First-principles data

compound & symmetry & system & functional & result \\
\hline
ordered Ge$_{0.375}$Si$_{0.625}$ & Cmm2, no. 35 & +0.8% uniaxial strain along [010] & GGA-PBEsol & energy relative to the unstrained structure 0.593 meV/atom; longitudinal stress in uniaxial tension (+) or compression (−) 1.142 GPa \\
PbLi$_2$Sn & Fm-3m, no. 225 & +3% shear strain between [110] and [001] & GGA-PBE & energy relative to the unstrained structure 1.120 meV/atom; shear component of the stress tensor 0.683 GPa \\
ordered WSe$_{1.25}$Te$_{0.75}$ & Cm, no. 8 & +1.6% biaxial strain in the (100) plane & PBE+D3(BJ) & energy relative to the unstrained structure 6.731 meV/atom; mean in-plane stress σ$_∥$ (positive = tensile) 3.054 GPa \\
WMoO$_5$ & Amm2, no. 38 & -0.5% biaxial strain in the (100) plane & MACE-MPA-0 (machine-learned potential) & energy relative to the unstrained structure 0.825 meV/atom; mean in-plane stress σ$_∥$ (positive = tensile) -1.855 GPa \\
Ba2CaWS6 & I4/m & +3% biaxial strain in the (100) plane & CHGNet 0.3.0+D3(BJ) (machine-learned potential) & energy relative to the unstrained structure 6.112 meV/atom; mean in-plane stress σ$_∥$ (positive = tensile) 1.362 GPa \\
NaInS$_2$ & R-3m, no. 166 & +1.2% biaxial strain in the (0001) plane & GGA-PBE & energy relative to the unstrained structure 1.969 meV/atom; mean in-plane stress σ$_∥$ (positive = tensile) 1.371 GPa \\
LaYAl2O6 & R32 & +1.8% shear strain between [1-100] and [0001] & MACE-MPA-0+D3(BJ) (machine-learned potential) & energy relative to the unstrained structure 0.447 meV/atom; shear component of the stress tensor 1.581 GPa \\
Sc$_2$GaN$_3$ & I4/mmm, no. 139 & -1.2% uniaxial strain along [001] & GGA-PBEsol & energy relative to the unstrained structure 1.506 meV/atom; longitudinal stress in uniaxial tension (+) or compression (−) -3.667 GPa \\